DFT results

the reaction CH3C(C)C(CH)(CH3)O* → CH3C(C)C(C)(CH3)O* + H* on Ru(0001)
functional: rev-vdW-DF2
stretched C-H bond length in the TS geometry (bond breaking): 1.56 angstrom
ν‡ (magnitude of the imaginary frequency, fixed slab): 809 cm^-1
net adsorbate charge at the transition state from Bader analysis: -1.31 e
ZPE difference between transition state and initial state: -0.11 eV